YCu3P2(001) (#12), 12.7 Å film | HSEsol (remark: doubtful: it includes the strain energy of another functional's geometry) | surface energy σ 1.08 J m⁻²